Calculated properties

Within PBEsol, platinum replacing copper (PtCu) in intermetallic CuAl2 [I4/mcm] (remark: not checked against measurements) is found to have a defect formation energy relative to the lowest-energy Pt site at the Cu-rich limit where a native defect becomes spontaneous of 0.00 eV, a defect formation energy relative to the lowest-energy Pt site at the Al-rich limit where a native defect becomes spontaneous of 0.00 eV and a formation energy above that of the most favorable Pt site, for chemical potentials at the middle of their allowed range of 0.00 eV.